First-principles data

DD-RSH-CAM predicts that B in an interstitial position (B_i) in Bi3SbTe6 in R-3m (ordered phase of the alloy) has a d_NN(B–Te) at q = +3 of 2.28 Å and a d_NN(B–Te) at q = +1 of 2.31 Å.